First-principles data

Task: estimate the r²SCAN result for W<sub>2</sub>NiBeSi<sub>2</sub> (Cmcm).
Answer: net magnetic moment μ 0.0 μB/atom

Task: estimate the HSE06 result for LuScSi<sub>2</sub>O<sub>7</sub> (C2).
Answer: calculated band gap 6.7 eV

Task: estimate the r²SCAN result for MgCoRh<sub>2</sub> (Fm-3m).
Answer: largest atomic magnetic moment 2.44 μB, magnetic polarization J 0.81 T, abs((N_↑ − N_↓)/(N_↑ + N_↓)) at E<sub>F</sub> 81 % and energy gain of the FM state over the most stable alternative spin configuration 179 meV per magnetic atom

Q: What does r²SCAN give for EuWB<sub>4</sub> (Cmmm)?
A: The average volume per atom is 11 Å3/atom.

Task: estimate the PBE result for LiRh<sub>6</sub>Ga (Cmmm).
Answer: net magnetic moment μ 0.0 μB/atom

Q: What does PBE give for K<sub>2</sub>Ni<sub>3</sub>Se<sub>4</sub> (Fmmm) (treated as non-magnetic)?
A: The average volume per atom is 24 Å3/atom.

Q: What does the RPA on formation and cohesion (on PBEsol's orbitals) give for NbNiB (Cmcm)?
A: The compound formation energy from RPA total energies is -0.59 eV per atom.

Q: What does r²SCAN give for AuTl<sub>5</sub>S<sub>2</sub> (I4/mcm)?
A: The net magnetic moment μ is 0.0 μB/atom.

Q: What does constrained RPA (on PBEsol's bands without spin) give for Li2TcO3 (C2/m)?
A: The cRPA Hubbard U for the frontier d bands is 2.3 eV, the J<sub>H</sub> (cRPA, frontier d bands) is 0.28 eV and the cRPA U/W ratio of the frontier d bands is 1.57.

Q: What does r2SCAN+rVV10 give for Cd(OH)<sub>2</sub>·4H<sub>2</sub>O (C2)?
A: The net magnetic moment μ is 0.0 μB/atom.

Q: What does PBE give for Mg<sub>5</sub>Be<sub>2</sub>B<sub>12</sub> (P6/mmm)?
A: The formation energy is -0.1 eV per atom.

Task: estimate the r²SCAN result for KCu2F5 (C2/c).
Answer: calculated smallest direct band-gap energy E<sub>g</sub>,dir 1.36 eV

Q: What does PBE give for Zr<sub>4</sub>Ti<sub>2</sub>Zn<sub>9</sub>Al<sub>3</sub> (R-3m)?
A: The average volume per atom is 16 Å3/atom.

Task: estimate the an independent-particle absorption spectrum (r2SCAN, shifted to HSE06's gap) result for SnP2Se2S4 (P1) (gap: HSE06, wavelength: 589, thickness: 500).
Answer: calculated absorption onset relative to the band gap 0.30 eV, spread in the absorption edge across light polarizations 0.11 eV, optical absorption coefficient α at 589 nm 5.33 per μm, theoretical maximum solar cell efficiency for a film 500 nm thick 20.3 %, RI at 589 nm 3.26 and Δn at 589 nm 0.516

Task: estimate the r2SCAN+rVV10 result for Sr<sub>2</sub>PI (R-3m).
Answer: calculated smallest direct band-gap energy E<sub>g</sub>,dir 1.92 eV

Task: estimate the r²SCAN result for VCoAs (F-43m).
Answer: largest atomic magnetic moment 1.28 μB, magnetic polarization J 0.28 T and abs((N_↑ − N_↓)/(N_↑ + N_↓)) at E<sub>F</sub> 100 %